Compound  Space group  System  Method  Remark  Result
FeGa3 (iron trigallide)  P4_2/mnm  Na-for-Fe substitution, substituted fraction x = 1/8  r2SCAN meta-GGA  doubtful  lattice constant a 6.353 Å; lattice constant c 6.359 Å; mean distance from the doped site to its 9 nearest neighbours 2.654 Å; change in volume per atom 3.286 %
SrMgZnGa2(100) slab  I-4m2  6.5 Å slab  HSE06 hybrid DFT  -  density of states within about 0.2 eV of the Fermi level 0.490 states/eV per atom
GeC (germanium carbide)  P6_3/mmc  neutral He interstitial defect, supercell of 36 atoms  SCAN  -  theoretical widest gap near the Fermi level 0.507 eV; theoretical gap between filled and empty levels 0.507 eV
CdZn7Te8  Cm  Cu-for-Zn substitution (site 6 of 7), substituted fraction x = 1/21  HSE06 hybrid DFT  doubtful: it includes the strain energy of another functional's geometry  substitution energy 1.5 eV
alpha-iron disilicide  -  Ge-for-Si substitution, substituted fraction x = 1/16  DFT (PBEsol)  -  lattice constant a 2.684 Å; lattice constant c 5.120 Å; mean distance from the doped site to its 5 nearest neighbours 2.401 Å; change in volume per atom 0.852 %
LaPdAs  Cmcm  -  SevenNet-0 (machine-learned potential)  -  elastic constant C44 21.47 GPa; Poisson's ratio (Hill average) 0.380; longitudinal speed of sound in a polycrystal 3.903 km/s; transverse speed of sound in a polycrystal 1.719 km/s; elastic Debye temperature 204.0 K
Rh2Co(10-10) slab  P-3m1  4.6 Å slab  DFT (PBEsol)  -  work function 5.0 eV
SnZrCl6  R-3  Cu-for-Sn substitution, substituted fraction x = 1/4  HSE06 hybrid DFT  -  net spin moment of the cell 1 μB; largest spin moment on one atom 0.665 μB
tetragonal ZnV2O4  -  Li-for-vanadium substitution, substituted fraction x = 1/8  WC  doubtful: it includes the strain energy of another functional's geometry  substitution energy -0.4 eV
Y2NiAl8  P4/mmm  neutral Al vacancy (site 3 of 3), 33-atom cell, from the pure elements  rMS-RPBEl  doubtful: it includes the strain energy of another functional's geometry  formation energy 1.6 eV
Y3AgPd2Si2Ge  Amm2  -  MS-B86bl  doubtful: it includes the strain energy of another functional's geometry  energy of mixing from Y3Ag3Si2Ge and Y3Pd3Si2Ge in the P-62m structure 5.970 meV/atom
Al8Ge  I4/mmm  -  rMS-RPBEl  doubtful  density of states within about 0.4 eV of the Fermi level 0.436 states/eV per atom
HfPdSi  P21/m  -  rev-vdW-DF2  doubtful: it includes the strain energy of another functional's geometry  formation energy -1.0 eV per atom
CuBi3O6  P2/m  -  r2SCAN meta-GGA  -  lattice constant a 3.979 Å; lattice constant b 5.561 Å; lattice constant c 6.758 Å
La4SnSbSe2  P2/m  -  DFT (PBEsol)  doubtful  density of states within about 0.4 eV of the Fermi level 0.396 states/eV per atom
B19 TiAu(100) slab  -  9.2 Å slab  r2SCAN meta-GGA  -  net magnetic moment 0.7 μB per atom